Calculated properties

formula & symmetry & system & method & remark & formation energy [eV] \\
\hline
Hf$_{3}$Ge & P1 & $\mathrm{Vac_{Ge}}$ (q = 0), in the germanium-rich limit, using a cell of 32 atoms & HSE06 & doubtful: it includes the strain energy of another functional's geometry & 3.97 \\